Simulation summary

We ran HSE06 on a pair made of Si-site Zr and the O vacancy in α-quartz silica (P3<sub>2</sub>21, no. 154) (q = -1, S = 1/2, approximately C1 symmetry) and found that its spin population summed over all O atoms is 0.23 electrons, its spin population summed over all Si atoms is 0.13 electrons and its spin population summed over all Zr atoms is 0.64 electrons. We ran r2SCAN on HSE06 geometries on a native Zr interstitial in monoclinic zirconium dioxide (P2<sub>1</sub>/c, no. 14) (q = +3, S = 1/2, approximately C1 symmetry) and found that its spin population summed over all O atoms is 0.24 electrons and its spin population summed over all Zr atoms is 0.76 electrons. When a vacancy of O next to a vacancy of Zn in wurtzite ZnO (P63mc) (charge +1, spin 1/2, about C1 symmetry) is calculated with DD-PBE0 on HSE06 geometries, the spin population summed over all O atoms is 0.98 electrons and the spin population summed over all Zn atoms is 0.02 electrons.